Computed values

| formula | case | functional | remark | surface segregation energy from a substitutional site in bulk Cu, solute at its most stable site on either fracture surface (negative if bound) [eV] |
|---|---|---|---|---|
| Ta at the Σ11 (113)[1-10] symmetric tilt grain boundary in fcc Cu | one solute atom per 0.85 nm² | r2SCAN meta-GGA | not checked against measurements | -0.30 |